(2×1) reconstruction of clean Si(001), band of the antisymmetric Si-C stretch of C bonded to four Si (mixed with the motion of the slab's own bonds; twist of SiH2 bonded to C and Si; one mode per cell) at the reacting site after the step Si2H6(g) → Si2H5* + H* (at the two atoms of one dimer (bare Si and bare C)), 2.4 nm² cell by rev-vdW-DF2 (remark: the product may have lower forms) -> average length of the stretching bonds 1.956 Å
hydroxylated m-HfO2(-111) surface (OH coverage: 2.3 nm⁻² terminal, 2.3 nm⁻² bridging), band of the O-H stretch of OH bonded to Hf (one mode per cell) at the reacting site after the step (O)2HfCl2* + H2O → (O)2HfCl(OH)* + HCl (earlier: HfCl4 binds at O-H and loses Cl as HCl, then the grafted group loses Cl as HCl to another O-H), 1.3 nm² cell by PBEsol (remark: the product may have lower forms) -> average length of the stretching bonds 0.972 Å